Computed values

| Compound | Space group | Case | Functional | Result |
|---|---|---|---|---|
| Fe6SnSi | P4/mmm | spin-unpolarized | PBEsol | density of states within about 0.2 eV of the Fermi level 2.000 states/eV per atom; energy relative to the ferromagnetic start 215.0 meV per Fe atom |
| PSN (Pb2ScNbO6) | C2/m | - | r2SCAN | formation energy -2.56 eV per atom |